Computed values

Formula & Space group & Case & Functional & Result \\
\hline
ordered Al0.5Ga0.5As & #156 & 1/1 SL & PBE & volume 23.6 Å³/atom \\
InAlPSb & P3m1 & - & PBE & density of states within about 0.4 eV of the Fermi level 0.119 states/eV per atom \\
MgSn2I3Br3 & P31m & 1 + 1 superlattice & PET-OMat-S+D3(BJ) (machine-learned potential) & formation energy -1.08 eV/atom \\
ordered Cd0.5Hg0.5S & #156 & 4/4 SL & PBE & volume 26.5 Å³/atom \\
infinite-layer SrCoO2 & - & - & PBE & volume 13.3 Å³/atom \\
MoWGe2Si2 & #99 & 2/2 SL & PET-OMAD-S (machine-learned potential) & formation energy -0.31 eV/atom \\
SnSb2Te4 & - & two-dimensional crystal & rVV10 & electron affinity 4.48 eV \\
zirconium ditelluride (ZrTe2) & - & two-dimensional crystal, double layer, interlayer rotation 180°, Te–Te eclipsed across the interface & LDA & density of states within about 0.2 eV of the Fermi level 0.313 states/eV per atom \\